First-principles data

Formula  System  Functional  Remark  Result
ClF3 adsorbed on bare Si(100), with buckled dimers (p(2×2))  coverage 0.85 per nm², reacted: split into Cl (on Si) and 3 × F (on Si), 3 Cl-F bonds opened  r2SCAN+rVV10  this method missed its lab check  adsorption energy of the reacted state relative to the gas-phase molecule (negative if exothermic) -15.07 eV
CNH adsorbed on Al/Ni-terminated NiAl(110)  -  optB88-vdW//rev-vdW-DF2  the same calculation in rev-vdW-DF2 missed its lab check  formation energy relative to CH4(g), NH3(g) and H2(g) 2.00 eV
hydrogen interstitial in melt-quenched amorphous InGaZnO4 (3 K/ps)  mean over 4 sites with 2 Zn around the site  HSE06 hybrid DFT  a learned potential made the glass; not checked against measurements; in r2SCAN it would probably ionise first at some sites  min. hopping barrier (single hop), H moving among metals, charge state -1 0.70 eV
a-TiO2 slab with 4.1 surface OH per nm²  reaction [C6H6N]* + MoCl5 → Cl* + [C6H6N]MoCl4 at a full inhibitor layer of aniline (bound by aniline + OH* → C6H6N* + H2O; 2.7 per nm²), less one molecule per cell,, 1.46 nm² cell, gas at 10 Pa  transition-state theory on rev-vdW-DF2//r2SCAN+rVV10  not checked against measurements; from a constrained structure, not a true saddle; in the adsorbed product the ligand only bridges to the surface; one patch of a glass that a learned potential made; the products lie above the transition state; with estimated vibrations  log10(k_rev/s⁻¹) at 400 °C 11.9